Calculated properties

According to GW (G₀W₀@r²SCAN), Sb2BiPTe2Se4 (space group Cm) has a computed band gap of 0.7 eV.

According to PBEsol, β-beryllium oxide (under an applied pressure of 2.5 GPa) has a computed band gap of 7.2 eV. In experiments on BeO (wurtzite, P63mc) at ambient pressure, the band gap is 10.63 eV (77 K, direct).

At the HSE06 level, Ni2Ga2Pb (space group P-3m1) shows a computed band gap of 0.0 eV.

According to HSE06, AlLaPtAu (space group R3m) has a computed band gap of 0.0 eV.

According to r2SCAN, Ta2RhAu3 (space group Pm) has a computed band gap of 0.0 eV.

At the HSE06 level, CoB (space group Pnma) (-3% biaxial strain in the (010) plane) shows a computed band gap of 0.0 eV. Measurements on unstrained CoB (Pnma) find a band gap of 0 eV (a metal, no gap).

At the mBJ level, AgBi2PO6 (space group P2/m) shows a computed band gap of 0.8 eV.

According to HSE06, Cu2SiS2Te (space group Imm2) (under an applied pressure of 12 GPa) has a computed band gap of 1.6 eV.